Simulation summary

formula, space group, system, method, remark, result
wz-ZnO with a cation-site Be concentration of 50%, -, "zero stress, single Zn24Be24O48 SQS, monodomain state", r²SCAN+rVV10, not checked against measurements; functionals disagree widely, piezoelectric tensor component e33 0.70 C/m²
BN, F-43m, "vacancy of N, charge +2, spin 1/2, about Td symmetry, nucleus: N with 4 B at 1.49 to 1.61 Å, 1.49 Å from the atom with the most spin, mean of 12 alike", HSE, -, a_iso(¹⁴N) -0.25 MHz; ¹⁴N anisotropic hyperfine constant b (A∥ = a + 2b) 0.95 MHz; ¹⁴N NQCC -0.53 MHz; asymmetry parameter of the electric-field-gradient (EFG) tensor 0.34; spin density integrated over the atom's Voronoi cell 0.013 electrons; N_p↑ − N_p↓ in the atom's PAW sphere 0.006 electrons
reaction AlCpI* → Al(Cp)* + I* on Al-terminated γ-TiAl(110), -, -, RPBE//rev-vdW-DF2, -, energy barrier for the surface reaction from the adsorbed initial state 0.08 eV
"silicon (111) surface, initially bare with a (2×2) adatom and rest-atom structure, with 2.6 × 10¹⁴ H atoms/cm² adsorbed", -, "removal of one surface atom as SiH2(g), A = 1.53 nm² per surface cell", rev-vdW-DF2//r²SCAN+rVV10, "not checked against measurements; a rebuilt layer, which a real surface needn't reach; an upper bound", "E_rem, lowest value among the sites found, any ligands sourced from the surface 5.08 eV"
gas-phase reaction CH3F → CH3 + F, -, -, a collision-limit estimate on PBE0-D3(BJ), not checked against measurements, log₁₀ of the upper-bound high-pressure-limit rate coefficient in s⁻¹ at 200 °C -32.7; log₁₀ of the upper-bound high-pressure-limit rate coefficient in s⁻¹ at 300 °C -24.0; log₁₀ of the upper-bound high-pressure-limit rate coefficient in s⁻¹ at 400 °C -17.8
one extra Ir atom in 7% F fluorosilicate glass (SiOF), -, "q = -1, midgap Fermi level, mean over the most stable site in each supercell", DD-PBE0 on r²SCAN geometries, not checked against measurements; the glass is a bond-switching model, solution energy relative to an isolated Ir atom 1.13 eV
single layer of SnS-type GeS, -, "at -2% strain along the zigzag axis with the other axis held, uniform polarization reversal at fixed lattice", LDA, not checked against measurements, energy barrier ΔE for ferroelectric switching 81.93 meV per 4-atom cell
diamond-cubic Ge, -, "Zn interstitial, in the lowest-lying minimum on its diffusion path", GGA-PBEsol, the same calculation in r2SCAN missed its lab check, "diagonal component of the isotropic elastic dipole tensor, P_11 = P_22 = P_33 (charge state +2, E_F at VBM, positive for lattice expansion) 7.4 eV"
reactant complex of the gas-phase addition Nb((CH3)3CN)(N(CH3)2)3 + HCl → Nb((CH3)3CNH)(N(CH3)2)3Cl, -, spin multiplicity 1, PW6B95-D3(BJ)//ωB97X-D3(BJ), not checked against measurements, relative enthalpy at 298 K (vs. separated reactants) -30.4 kJ mol⁻¹
"MoCl5 on unpassivated, bare W(110)", -, "adsorbed without dissociation, 0.88/nm²", rev-vdW-DF2, "the same calculation in r2SCAN+rVV10 missed its lab check; at best metastable, as a reacted form is lower in r2SCAN+rVV10", adsorption energy E_ads (negative = exothermic) -6.02 eV
Co-Al compound CoAl, "Pm-3m, no. 221", "self-supporting film (orientation (110), thickness 4.99 nm), thickness 25 ML, temperature 300 K, current direction [001]", r²SCAN on rescaled PBEsol geometries, not checked against measurements, width-normalized ballistic conductance at ΔE_F = -0.2 eV 26.2 G₀/nm; width-normalized ballistic conductance at ΔE_F = -0.1 eV 27.3 G₀/nm; width-normalized ballistic conductance at ΔE_F = +0.1 eV 32.7 G₀/nm; width-normalized ballistic conductance at ΔE_F = +0.2 eV 43.3 G₀/nm
bare Mo(110), -, "bis(ethylcyclopentadienyl)ruthenium adsorbed on a full inhibitor layer of aniline (bound by aniline → C6H6N* + ½ H2; 2.6 per nm²), 1.54 nm² cell", r²SCAN+rVV10, -, "minimum molecule–inhibitor H–H distance 2.12 Å; vertical position of the precursor's Ru atom relative to the topmost non-hydrogen atom of the unperturbed layer, positive above 4.6 Å; Q_Bader(adsorbate) 0.00 e"
reaction Ir(Me-amd)(CO)2* → Ir(CO)2* + Me-amd* on Al/Ir-terminated IrAl(110), -, "Me-amd: N,N'-dimethylacetamidinate", optB88-vdW//rev-vdW-DF2, the same calculation in rev-vdW-DF2 missed its lab check, energy barrier for the surface reaction from the adsorbed initial state 0.25 eV; energy of the activated complex relative to the reactant in the gas phase -2.79 eV
HCl adsorbed on bare Ru(0001), -, "coverage 0.99 per nm², reacted: split into Cl (on Ru) and H (on Ru), 1 Cl-H bond opened", r²SCAN+rVV10, this method missed its lab check; other products may be lower, energy change on reactive adsorption of the gas-phase molecule (negative if exothermic) -2.61 eV
amorphous In-Zn oxide (In:Zn = 1:1), -, "O atom (of a hydroxyl; neighbours Zn at 1.96 Å (which has 5 O), Zn at 2.05 Å (4 O), In at 2.25 Å (5 O); H at 0.976 Å; 0.98 Å from the defect) at interstitial H (charge +1; as a hydroxyl; nearest metals Zn at 2.3 Å, Zn at 2.5 Å, In at 2.7 Å, Zn at 2.7 Å and In at 2.9 Å)", HSE06 on r²SCAN geometries, such values missed their lab check; a learned potential made the glass; includes a lasting rearrangement of the glass, ¹⁷O quadrupolar coupling constant C_Q -5.58 MHz; EFG tensor asymmetry 0.47
"interstitial O impurity at an asymmetric Σ27 grain boundary in fcc Cu, (1 -4 1)/(-11 -4 5), misorientation 35.4°", -, "site at rank 65 of 91 in descending stability according to a machine-learned interatomic potential, solute atoms per area 1.23 nm⁻²", RPBE, not checked against measurements, "segregation energy, E_seg = E(segregated) − E(most stable site in bulk Cu) -0.46 eV"
"boron-doped Al0.67Sc0.33N, hexagonal BN-like polymorph with planarity enforced, 8.33% cation-site doping", -, "epitaxially strained to the (0001) plane of the wurtzite phase at +3% biaxial strain, single Al28Sc16B4N48 SQS", r²SCAN+rVV10, -, effective CN of Al 4.0; mean bond length around Al 1.936 Å; effective CN of Sc 4.5; mean bond length around Sc 2.099 Å; effective CN of B 2.5; mean bond length around B 1.459 Å
gaseous Si(NiPr2), -, name: (diisopropylamido)silicon, r²SCAN-D4//ωB97X-D3(BJ), not checked against measurements; a ground state's spin is unsure; more diffuse functions might bind the anion more, electron affinity (adiabatic) 0.29 eV; vertical detachment energy of the anion 0.35 eV
a-InGaZnO4 (cooling rate 270 K/ps), -, "In atom (neighbours O at 2.08, 2.15, 2.18 and 2.38 Å; nearest metal Ga at 2.99 Å; 1.13 Å from the defect) with the most spin in its sphere at an O vacancy (charge +1; the missing O was bonded to 2 In and 1 Ga; nearest metals In at 1.1 Å, In at 2.4 Å, Ga at 2.9 Å, Ga at 3.3 Å and Zn at 3.7 Å)", LAK on r²SCAN geometries, a learned potential made the glass; the structure isn't a minimum in HSE06; this form is never the stable one in HSE06, s-projected atomic spin population (PAW sphere) 0.105 electrons; n_p↑ − n_p↓ within the atomic PAW sphere 0.059 electrons; local d spin magnetization in the PAW sphere 0.004 electrons
H2(ads) on bare monoclinic-phase ZrO2(-111), -, "adsorbed without dissociation, 0.75/nm²", r²SCAN+rVV10, -, "deformation energy of the substrate 0.01 eV; ΔE_def of the adsorbate 0.00 eV; interaction energy of the deformed adsorbate and surface -0.20 eV; ΔE_c,nl on adsorption (nonlocal dispersion term) -0.06 eV; adsorption-induced change in zero-point energy 0.10 eV; maximum harmonic frequency of the adsorbate 4280 cm⁻¹"
"amorphous mixed oxide of indium, gallium and zinc in the atomic proportions 2:1:2", -, "O atom (neighbours Ga at 1.81 Å (which has 4 O), Ga at 1.88 Å (5 O), Zn at 1.93 Å (5 O)), melt-quench model no. 3, without defects, 1 eV smearing, energy calibration from the experimental ZnO peak position", r²SCAN with a full core hole, not checked against measurements; a learned potential made the glass, O K-edge XAS peak cross-section (1st of 3 peaks) 1.20 Mb; X-ray absorption cross-section σ at the 2nd of 3 O K-edge peaks 0.86 Mb; absolute height of the 3rd of 3 oxygen K-edge absorption peaks 0.36 Mb
β-Si3N4(0001) with 6.0 OH and 6.0 NH per nm², -, "reaction O-H* + Hf(MeCp)2Me2 → O-Hf(MeCp)2Me* + CH4 (Hf(MeCp)2Me2 = dimethylbis(methylcyclopentadienyl)hafnium), 1.50 nm² cell", optB88-vdW//r²SCAN+rVV10, not checked against measurements; the slab has a lower form, "energy change of reaction from isolated reactants to adsorbed products -2.74 eV; overall reaction energy, separated reactants to separated products -2.53 eV; ΔE_r for non-interacting reactants going to non-interacting products, with the surface annealed -2.62 eV; E_des of the gaseous product 0.22 eV"
fluorite CaF2, -, "O replacing F, in the q = -1 charge state", r²SCAN, "such values missed their lab check, which had only other elements", "initial-state Ca 2p core-level binding-energy shift relative to the perfect crystal, averaged over 4 atoms 2.2 Å from the defect center -1.15 eV; initial-state F 1s core-level binding-energy shift relative to the perfect crystal, averaged over 6 atoms 2.8 Å from the defect center -0.70 eV; initial-state F 1s core-level binding-energy shift relative to the perfect crystal, averaged over 5 atoms 3.8 Å from the defect center -0.54 eV"
single gold adatom on suspended monolayer ZrS2 (1T polytype) without defects, -, -, rev-vdW-DF2 on r²SCAN+rVV10 geometries, not checked against measurements, out-of-plane migration barrier through the layer from the landing site 2.05 eV